Computed values

At the GW (G0W0 from r²SCAN) level, ZnPt3O6 in Cmmm, #65 (start: r²SCAN) shows a calculated band gap Eg of 1.18 eV. At the r²SCANh level, Sr8CrSn7O24 in P-1, #2 shows a calculated band gap Eg of 1.98 eV. According to HSE06, LaAuSe in P63/mmc, #194 has a calculated band gap Eg of 0.00 eV. According to HSE06, Sc3RhO6 in R-3, #148 has a calculated band gap Eg of 3.85 eV. At the HSE06 level, ordered GaGe0.5Si0.5Te in R3m, #160 shows a calculated band gap Eg of 1.05 eV. At the HSE06 level, Al5Si18C20PN4 in Pm, #6 shows a calculated band gap Eg of 2.67 eV. At the HSE06 level, In23MoAs8Te24 in Cm, #8 shows a calculated band gap Eg of 0.45 eV. At the HSE06 level, Ca10As2S7 in P21/c, #14 shows a calculated band gap Eg of 1.86 eV. According to GW (G0W0 from r²SCAN), LuTe2 in C2/m, #12 (start: r²SCAN) has a calculated band gap Eg of 1.06 eV. According to HSE06, ScAl7N8 in Cm has a calculated band gap Eg of 5.35 eV. According to HSE06, Ca3Mn2(CN2)5 in C2/m, #12 has a calculated band gap Eg of 4.14 eV. According to r2SCAN, Ni5Zn3B2 in P4/mbm, #127 has a calculated band gap Eg of 0.00 eV. According to HSE06, PbCe2ThGe4O16 in C222, #21 has a calculated band gap Eg of 3.17 eV. According to HSE06, CsYTa2O7 in Pmc21, #26 has a calculated band gap Eg of 4.89 eV. At the HSE06 level, NaSr3Be3(BO3)3F4 in R3m shows a calculated band gap Eg of 6.77 eV. At the G0W0 with spin-orbit coupling level, ordered Ge0.5Si0.5O2 in P3121, #152 shows a calculated band gap Eg of 8.20 eV. At the HSE06 level, CuTiS2 in R3m shows a calculated band gap Eg of 0.34 eV. According to r2SCAN, Sc2Hf2ZrGe3 in Cmcm, #63 has a calculated band gap Eg of 0.00 eV. According to HSE06, CsBiO2 in C2/c has a calculated band gap Eg of 3.39 eV. At the r2SCAN level, Mg2S2Cl3 in C2, #5 shows a calculated band gap Eg of 2.37 eV. At the HSE06 level, NaBiTeS in P4/nmm, #129 shows a calculated band gap Eg of 1.09 eV. In experiments on Bi2O3 (phase not stated), the band gap is 2.8 eV (300 K, direct). At the r2SCAN level, Bi2O3 in I213, #199 shows a calculated band gap Eg of 2.58 eV. In the lab, Y2O3 (cubic, Ia-3) shows a band gap of 5.6 eV. At the HSE06 level, A-type Y2O3 in P-3m1 shows a calculated band gap Eg of 5.75 eV. At the r²SCAN+rVV10 level, NiAs-type VP in P63/mmc, #194 shows a calculated band gap Eg of 0.00 eV. According to HSE06, Li2BaO2 in P4/mbm, #127 has a calculated band gap Eg of 3.82 eV. At the r²SCAN+rVV10 level, K2AlICl4 in Pbcm, #57 shows a calculated band gap Eg of 3.75 eV. According to r2SCAN, Rb4Sc14Se14S7 in R3 has a calculated band gap Eg of 0.00 eV. At the r2SCAN level, Ta5V16S40 in Pm, #6 shows a calculated band gap Eg of 0.13 eV. At the DD-r²SCANH with spin-orbit coupling level, ordered Mg0.5Hg0.5SnP2 in I-4, #82 shows a calculated band gap Eg of 1.40 eV. According to r2SCAN, Mg4In2N in I41/amd, #141 has a calculated band gap Eg of 0.00 eV. According to r2SCAN, Sc2RuPt in Fm-3m, #225 has a calculated band gap Eg of 0.00 eV. At the r²SCAN+rVV10 level, Sm3AlO6 in R-3 (remark: 4f levels left out) shows a calculated band gap Eg of 4.67 eV.